DFT results

formula & symmetry & method & main component Vzz of the EFG tensor at Zr [×10²¹ V/m²] & η of the EFG at Zr & magnitude of CQ(Zr) [MHz] & highest Zr NQR frequency [MHz] \\
\hline
ZrCo6Zn6 & Immm & r2SCAN meta-GGA & 3.25 & 0.87 & 13.8 & 3.73 \\